Computed values

Within LAK on r²SCAN geometries, a Ga atom (bonded to 4 O; 3.52 Å from the defect) at an O vacancy holding one H (charge +1; as H on metal; the missing O was bonded to 1 In and 2 Ga; nearest metals Ga at 1.8 Å, Ga at 2.0 Å, In at 2.5 Å, In at 3.2 Å and Zn at 3.2 Å) in melt-quenched amorphous InGaZnO4 (quench rate 270 K/ps) (remark: such values missed their lab check; a learned potential made the glass; includes a lasting rearrangement of the glass; the sign means little, as η is near 1) is found to have a quadrupole coupling C_Q of ⁷¹Ga of 6.2 MHz.